First-principles data

wurtzite AlN with Zn on 16.7% of the cation sites and Hf on 16.7% of the cation sites, (0001) film at -3% biaxial strain, one quasi-random Al32Zn8Hf8N48 cell, single domain | r2SCAN (remark: the same calculation in r2SCAN+rVV10 missed its lab check) | piezoelectric charge constant d33,f of a clamped film, perpendicular to the film plane: 3.85 pm/V